DFT results

HSE06 fit to orders, Monte Carlo run on orthorhombic Y2Cu2O5 (space group Pna21, No. 33), transition: Néel finished: Néel temperature by the fit to orders in HSE06 = 16 K
HSE06 fit to orders, Monte Carlo run on Ge2V2O7 (space group C2/c), transition: Néel finished: Néel temperature by the fit to orders in HSE06 = 25 K
HSE06 fit to orders, Monte Carlo run on Fe11O12 (space group P-1) (remark: classical, and 404 K with the quantum factor) finished: Néel temperature by the fit to orders in HSE06 = 275 K
HSE06 fit to orders, Monte Carlo run on tetragonal iron(III) antimonate (space group I41md, No. 109), transition: Néel finished: Néel temperature by the fit to orders in HSE06 = 174 K